Computed values

According to r2SCAN+rVV10, the Cu(100)/CdSnP<sub>2</sub>(100) interface (remark: this method failed a lab check: work of separation) has a W<sub>sep</sub> of 1.95 J m⁻².
According to r2SCAN with HSE06 band edges, a Nb/CdTe(001) Schottky contact (remark: this method failed a lab check: a barrier's change between two contacts on one III–V crystal; this method failed a lab check: a barrier's change between two nitrides or other such compounds on Si or Ge) has a Φ<sub>Bn</sub> of 0.449 eV and a Φ<sub>Bp</sub> of 0.794 eV.
At the r2SCAN+rVV10 with HSE06 band edges level, MoGe<sub>2</sub>(001)/SrS(100) (remark: this method failed a lab check: a barrier's change between two metals on one substrate) shows a Φ<sub>Bn</sub> of 1.09 eV and a Φ<sub>Bp</sub> of 2.32 eV.
At the r2SCAN+rVV10 level, the interface between Pd(001) and LaAlO<sub>3</sub>(10−10) (remark: this method failed a lab check: a work of adhesion's change between two substrates) shows a W<sub>sep</sub> of 1.28 J m⁻², an effective work of adhesion min(W<sub>sep</sub>, 2γ_metal) of 1.28 J m⁻² and an equilibrium contact angle of 113 deg.
According to r2SCAN+rVV10, VZn<sub>2</sub> (I4/mmm) has an interfacial adhesion work with MgO(001) computed using r2SCAN+rVV10 of 0.58 J m⁻², an interfacial energy with MgO(001) (r2SCAN+rVV10) of 2.26 J m⁻² and a wetting ratio with the (001) surface of MgO calculated using r2SCAN with rVV10 nonlocal correlation of 0.18.
At the r2SCAN+rVV10 level, the ZnGa<sub>2</sub>Te<sub>4</sub>(100)/Si(100) interface shows a shortest distance across the interface of 2.47 angstrom and an interface dipole Δ of 0.499 eV.
According to r2SCAN+rVV10, the RbAlF<sub>4</sub>(001)/hexagonal CdSe(11-20) interface has a W<sub>sep</sub> of 0.134 J m⁻², a shortest distance across the interface of 3.52 angstrom and an interface dipole Δ of -0.392 eV.
At the r2SCAN+rVV10 level, the Au(110)/PbF<sub>2</sub>(110) interface (remark: this method failed a lab check: work of separation) shows a W<sub>sep</sub> of 0.647 J m⁻².